Calculated properties

r2SCAN+rVV10 predicts that a Ti atom (in ITi; bonded to I, and to 2 O and 2 Ru of the surface) of reacted TiI4 (split into ITi (on O and Ru) and 3 × I (on Ru)) on Ru(0001) surface with a 1/4 ML p(2×2) oxygen adlayer in hcp hollow sites (at a coverage of 0.99/nm²) (remark: other products may be lower) has an interatomic distance between bonded Ti and I atoms of 2.64 angstrom, a minimum Ti–O bond distance to the substrate of 1.72 angstrom, a distance from Ti to the farthest surface O atom bonded to it of 1.84 angstrom, a minimum Ti–Ru bond distance to the substrate of 2.59 angstrom, a distance from Ti to the farthest surface Ru atom bonded to it of 3.03 angstrom and a vertical offset Δz from the highest non-H atom of the pre-adsorption surface of 1.1 angstrom.